First-principles data

## SrAgSeF (space group P4/nmm)
r2SCAN+rVV10 results
K$_0$: 63 GPa